DFT results

Compound; Functional; Remark; Result
the gas-phase dissociation SbHBr2⁺ (rearranged) → SbBr2 + H⁺; ωB97M-V//ωB97X-D3(BJ); not checked against measurements; energy of dissociation at 0 K 7.00 eV
the gas-phase reaction Ta(NtBu)(OiPr)3 → Ta(NtBu)(OH)(OiPr)2 + propene; PBE0-D3(BJ); not checked against measurements; "one-step enthalpy of the transition state relative to the reactants at 298 K 248.4 kJ mol⁻¹; Δ‡S (one step, 298 K, 1 bar) 18 J/(mol K)"